Simulation summary

[r2SCAN] Cu6CeO8Br (No. 225): mean Bader atomic volume of cerium = 14.3 Å³, mean Bader atomic volume of copper = 10.6 Å³, mean Bader atomic volume of oxygen = 11.2 Å³, mean Bader atomic volume of bromine = 32.2 Å³
[r2SCAN] ScZr3Ni8 (R3m): real part of the dielectric function at 633 nm = -15, imaginary part of the relative permittivity at 633 nm = 27
[r2SCAN shifted to the HSE06 gap] La2ScCrS6 (P21/c): refractive index in the long-wavelength limit = 2.75, ion-clamped dielectric constant = 7.54, optical constant n at 589 nm = 3.13, long-wavelength Δn = 0.068, optical birefringence at 589 nm = 0.182, direct absorption edge (α = 1 μm⁻¹) = 2.18 eV
[r2SCAN] YTi2CoIr (I4mm): imaginary part of the dielectric constant due to interband transitions at 0.5 eV = 57, imaginary part of the dielectric constant due to interband transitions at 0.75 eV = 34, imaginary part of the dielectric constant due to interband transitions at 1 eV = 30, imaginary part of the dielectric constant due to interband transitions at 1.25 eV = 28, imaginary part of the dielectric constant due to interband transitions at 1.5 eV = 21, imaginary part of the dielectric constant due to interband transitions at 2 eV = 18
[r2SCAN+rVV10] GaAgLa2Se5 (No. 36): mean Bader atomic volume of silver = 19.4 Å³, mean Bader atomic volume of lanthanum = 21.6 Å³, mean Bader atomic volume of gallium = 13.9 Å³, mean Bader atomic volume of selenium = 29.2 Å³
[r2SCAN+rVV10] fibrous red phosphorus (P): electron effective mass m* = 1.10 m₀ [experimental value: P (black phosphorus, Cmce): electron mass 0.362 m_e (single crystal, cyclotron mass, field perpendicular to ab plane, 1.3-3.2 meV, cyclotron resonance)]
[r2SCAN] LaYRh4Si4 (P4/mmm): spectral reflectance R(λ) at 450 nm = 42 %, spectral reflectance R(λ) at 550 nm = 49 %, spectral reflectance R(λ) at 633 nm = 52 %, spectral reflectance R(λ) at 650 nm = 53 %
[r2SCAN] SrPd(SeO3)2 (C2/c): average Bader charge of Sr = 1.71 e, average Bader charge of Pd = 0.91 e, average Bader charge of Se = 2.02 e, average Bader charge of O = -1.11 e
[r2SCAN] Ni13Tb3B2 (No. 191): Vzz at the B nucleus = -0.61 ×10²¹ V/m², (Vxx − Vyy)/Vzz at the B site = 0.00, B quadrupolar coupling constant CQ (absolute value) = 0.599 MHz, frequency of the uppermost B NQR line = 0.299 MHz
[r2SCAN+U] CoPO4 (cobalt(III) phosphate) (No. 82): cobalt 3d occupation number per atom = 6.8, occupied Co 3d band centre relative to the VBM = -4.31 eV, phosphorus 3p occupation number per atom = 1.0, occupied P 3p band centre relative to the VBM = -5.05 eV, oxygen 2p occupation number per atom = 5.0, occupied O 2p band centre relative to the VBM = -2.86 eV
[r2SCAN + spin-orbit coupling] SnMn2S4 (No. 74): MAE per unit volume = 0.12 MJ/m³, magneto-crystalline anisotropy energy E_MCA = 0.055 meV per magnetic atom
[r2SCAN+rVV10] HgTl3Se2 (No. 12): average Bader charge of Tl = 0.46 e, average Bader charge of Hg = 0.09 e, average Bader charge of Se = -0.73 e
[r2SCAN + spin-orbit coupling] GaIn2Cl3 (No. 2): magnitude of the valence-band spin splitting = 0.00 meV, VB spin-splitting coefficient α = 0.00 eV Å, conduction band spin-splitting energy = 0.00 meV, k-linear conduction-band spin-splitting coefficient = 0.00 eV Å
[r2SCAN+U] CrRb2F6 (No. 225): C11 = 26.2 GPa, C12 = 17.9 GPa, C44 = 9.6 GPa
[r2SCAN+rVV10] C8H10N2O3 (No. 9): valence-band separation Ev1 − Ev2 = 0.00 eV
[r2SCAN] MgAg2In2 (P-3m1): volume-specific absorption cross-section σ_abs/V of a small sphere in H₂O (400–700 nm) = 8.3 μm²/μm³, volume-specific absorption cross-section σ_abs/V of a small sphere in H₂O (700–1350 nm) = 4.7 μm²/μm³